* freestanding (001)-oriented ZrO₂ thin film 6 cation layers thick, cut from the ferroelectric orthorhombic Pca2_1 phase, polar axis c, with 1 × (O²⁻ added on the positive face and O²⁻ taken off on the negative face) per 27 Å² cell, faces named by its polarization as cut: PBEsol on r2SCAN+rVV10 geometries (remark: not checked against measurements) bulk energy of the parent phase with respect to monoclinic P21/c bulk 52.3 meV per cation
* freestanding (011)-oriented HfO₂ thin film 6 cation layers thick, cut from the ferroelectric orthorhombic Pca2_1 phase, polar axis [001], no adsorbates: HSE06 on r2SCAN+rVV10 geometries (remark: not checked against measurements) bulk energy of the parent phase with respect to monoclinic P21/c bulk 72.4 meV per cation
* a free-standing (112) film of 8 cation layers cut from tetragonal (P42/nmc) Hf0.5Zr0.5O2, indexed on a 3.6 × 3.6 × 5.2 Å cell, Hf and Zr in alternate planes, with 5 H2O taken up on each face per 37 Å² cell: PBEsol on r2SCAN+rVV10 geometries (remark: not checked against measurements) bulk energy of the parent phase with respect to monoclinic P21/c bulk 106.6 meV per cation